DFT results

We ran TASK on interstitial H near the interface of Al2O3 on Al0.25Ga0.75N(0001) (4.6 Å into the amorphous Al2O3 from interface 2, the N face, (000-1), of Al0.25Ga0.75N against Al2O3, bonded to 1 O at charge +1, bonded to 2 Al at charge -1) (remark: one site in one model; its depth differs with its charge; the same calculation in HSE06 missed its lab check) and found that its effective correlation energy U (charge 0) is -3.72 eV.
We ran TASK on N substituting for O near the a-HfO2/a-InGaZn4O7 interface (1.7 Å into the amorphous HfO2 from interface 2, at a site bonded to 3 Hf) (remark: one site in one model; includes a wider rearrangement of the stack; not converged with the cell's size; the same calculation in HSE06 missed its lab check) and found that its effective correlation energy U (charge +4) is 0.96 eV.
We ran r2SCAN meta-GGA on interstitial O atom in the vicinity of the a-SiO2/a-InGaZnO4 interface (4.7 Å into the amorphous InGaZnO4 from interface 1, bonded to 1 In + 1 O + 1 Zn at charge +2, bonded to 1 Ga + 1 In + 1 Zn at charge -2) (remark: one site in one model; not converged with the cell's size; its depth differs with its charge; the same calculation in HSE06 missed its lab check) and found that its effective correlation energy U (charge +1) is 0.17 eV and its effective correlation energy U (charge 0) is 1.03 eV.
When a vacancy on a Si site near the interface of pseudomorphic Ge on (001) Si (4.8 Å into the Si from interface 1, at a site bonded to 4 Si) is calculated with TASK (remark: one site in one model; the same calculation in HSE06 missed its lab check), the effective correlation energy U (charge -1) is 0.03 eV.
We ran TASK on H interstitial near the Al2O3–Ge(001) interface (3.9 Å into the Ge from interface 1, the upper (001) face of Ge against Al2O3, bonded to 2 Ge at charge +1, bonded to 1 Ge at charge -1) (remark: one site in one model; the same calculation in HSE06 missed its lab check) and found that its effective correlation energy U (charge 0) is 0.03 eV.
When S substituting for O near the interface of amorphous HfO2 on single-layer WS2 (0.7 Å into the amorphous HfO2 from interface 1, at a site bonded to 2 Hf) is calculated with r²SCAN+rVV10 (remark: one site in one model; not converged with the cell's size; the same calculation in HSE06 missed its lab check), the effective correlation energy U (charge +1) is -0.60 eV.
We ran HSE06 hybrid DFT on a missing Si atom close to the Al2O3/Si(001) heterointerface (8.6 Å into the Si from interface 2, the lower (001) face of Si against Al2O3, at a site bonded to 4 Si) (remark: one site in one model; a broken-symmetry spin state; this method missed its lab check) and found that its effective correlation energy U (charge 0) is 0.52 eV.
We ran HSE06 hybrid DFT on interstitial O near the interface of Al2SiO5 on GaN(0001) (4.6 Å into the amorphous Al2SiO5 from interface 2, the N face, (000-1), of GaN against Al2SiO5, bonded to 2 Al + 1 O at charge 0, bonded to 2 Al at charge -2) (remark: one site in one model; includes a wider rearrangement of the stack; the defect moves or rebonds away from this site; its depth differs with its charge; this method missed its lab check) and found that its effective correlation energy U (charge -1) is -0.58 eV.
When near-interface H interstitial in the o-HfO2(100)/a-SiO2 stack (1.0 Å into the amorphous SiO2 from interface 2, bonded to 1 O at charge +1, bonded to 1 Hf + 1 Si at charge -1) is calculated with TASK (remark: one site in one model; the H stays a proton, with its electrons on the stack's own atoms; the same calculation in HSE06 missed its lab check), the effective correlation energy U (charge 0) is -2.22 eV.
We ran TASK on a C vacancy near the interface of SiO2 on the (1-100) face of 4H-SiC (2.1 Å into the 4H-SiC from interface 2, at a site bonded to 4 Si) (remark: one site in one model; the defect moves or rebonds away from this site; the same calculation in HSE06 missed its lab check) and found that its effective correlation energy U (charge +1) is 0.53 eV and its effective correlation energy U (charge 0) is 0.57 eV.
When an N vacancy near the interface of Si3N4 on GaN(1-100) (5.2 Å into the amorphous Si3N4 from interface 2, at a site bonded to 3 Si) is calculated with HISS (remark: one site in one model; the same calculation in HSE06 missed its lab check), the effective correlation energy U (charge 0) is 0.48 eV.
We ran HISS on N substituting for O near the a-Al2O3/a-InGaZn4O7 interface (6.4 Å into the amorphous InGaZn4O7 from interface 1, at a site bonded to 1 Ga + 1 In + 2 Zn) (remark: one site in one model; includes a wider rearrangement of the stack; not converged with the cell's size; the same calculation in HSE06 missed its lab check) and found that its effective correlation energy U (charge +3) is 0.00 eV and its effective correlation energy U (charge +2) is 0.26 eV.
We ran HISS on an interstitial O defect in the near-interface region of an amorphous Al2O3/monolayer MoS2 stack (2.1 Å into the amorphous Al2O3 from interface 1, bonded to 1 Al + 1 O at charge +2, bonded to 2 Al + 1 H at charge -2) (remark: one site in one model; includes a wider rearrangement of the stack; not converged with the cell's size; an unsure charge correction; its depth differs with its charge; the same calculation in HSE06 missed its lab check) and found that its effective correlation energy U (charge +1) is -1.26 eV.
We ran r2SCAN meta-GGA on a near-interface V_Al in a pseudomorphic Al0.5Ga0.5N/GaN(0001) heterostructure (6.0 Å into the Al0.5Ga0.5N from interface 2, the N face, (000-1), of GaN against Al0.5Ga0.5N, at a site bonded to 4 N) (remark: one site in one model; the same calculation in HSE06 missed its lab check) and found that its effective correlation energy U (charge -1) is 0.45 eV and its effective correlation energy U (charge -2) is 0.24 eV.
When an O vacancy near the interface of amorphous SiO2 on β-Ga2O3(010) (0.4 Å into the amorphous SiO2 from interface 1, at a site bonded to 2 Ga + 1 Si) is calculated with TASK (remark: one site in one model; not converged with the cell's size; the same calculation in HSE06 missed its lab check), the effective correlation energy U (charge +1) is -1.07 eV.
We ran HISS on interstitial O near the interface of HfO2/SiO2 on Si0.5Ge0.5(001) strained to Si (0.1 Å into the amorphous SiO2 from interface 1, the upper (001) face of Si0.5Ge0.5 against SiO2, bonded to 2 Si at charge 0, bonded to 2 Si at charge -2) (remark: one site in one model; the defect moves or rebonds away from this site; not converged with the cell's size; the same calculation in HSE06 missed its lab check) and found that its effective correlation energy U (charge -1) is -1.16 eV.
When interstitial oxygen near the interfaces of SiO2 with the two polar faces of Al0.25Ga0.75N (0.4 Å into the amorphous SiO2 from interface 2, the N face, (000-1), of Al0.25Ga0.75N against SiO2, bonded to 1 N + 1 Si at charge +1, bonded to 1 Al + 1 Ga + 1 Si at charge -2) is calculated with TASK (remark: one site in one model; not converged with the cell's size; the same calculation in HSE06 missed its lab check), the effective correlation energy U (charge -1) is -1.20 eV.
When V_O defect in the interface region of a-La2O3 on a-HfO2 (1.5 Å into the amorphous La2O3 from interface 2, at a site bonded to 1 Hf + 2 La) is calculated with TASK (remark: one site in one model; a lower structure may be missing; the same calculation in HSE06 missed its lab check), the effective correlation energy U (charge +1) is 0.57 eV.
We ran DD-PBE0 on N on O's site in amorphous Ga-Zn oxide (Ga:Zn = 1:5) (at an O site originally bonded to Zn at 1.85 Å, Zn at 1.94 Å, Zn at 2.02 Å, Zn at 2.44 Å) (remark: a learned potential made the glass; not checked against measurements, and a related check on crystals missed; a single hole may be bound too weakly; one site in one model; includes a lasting rearrangement of the glass) and found that its effective correlation energy U is -0.17 eV.
We ran HSE06 hybrid DFT on a Si vacancy near the interface of nitrided SiO2 on Si(110) (2.7 Å into the Si from interface 1, at a site bonded to 4 Si) (remark: one site in one model; a nearby site is lower; a lower state of another sort isn't counted; the defect moves or rebonds away from this site; includes a wider rearrangement of the stack; its rebonding leaves an atom further out short of a bond; not converged with the cell's size; this method missed its lab check) and found that its effective correlation energy U (charge +1) is 0.42 eV and its effective correlation energy U (charge 0) is 0.98 eV.
When an As vacancy near the interface of pseudomorphic In0.5Al0.5As on In0.5Ga0.5As(001) (6.6 Å into the In0.5Ga0.5As from interface 1, at a site bonded to 2 Ga + 2 In) is calculated with r2SCAN meta-GGA (remark: one site in one model; not converged with the cell's size; the same calculation in HSE06 missed its lab check), the effective correlation energy U (charge 0) is -0.05 eV and the effective correlation energy U (charge -1) is 0.42 eV.
We ran HISS on an N vacancy near the interface of SiO2 on Si3N4 (model 2) (4.9 Å into the amorphous Si3N4 from interface 2, at a site bonded to 3 Si) (remark: one site in one model; not converged with the cell's size; the same calculation in HSE06 missed its lab check) and found that its effective correlation energy U (charge 0) is -0.77 eV, its effective correlation energy U (charge -1) is 2.42 eV and its effective correlation energy U (charge -2) is -1.27 eV.
We ran TASK on an O vacancy near the interface of HfO2/SiO2 on Si(001) (model 2) (3.7 Å into the amorphous HfO2 from interface 3, the second interface of SiO2 with HfO2, at a site bonded to 3 Hf) (remark: one site in one model; a lower structure may be missing; the same calculation in HSE06 missed its lab check) and found that its effective correlation energy U (charge +1) is -0.03 eV.
When O at an interstitial site in a-Ga2O3 (at a site where it rests at charge 0 as a peroxide ion, with O bonded to Ga at 2.14 Å, Ga at 2.16 Å, and O bonded to Ga at 1.84 Å) is calculated with r2SCAN meta-GGA (remark: a learned potential made the glass; not checked against measurements, and a related check on crystals missed; a single hole may be bound too weakly; one site in one model; a lower form of another sort isn't counted), the effective correlation energy U is -0.75 eV.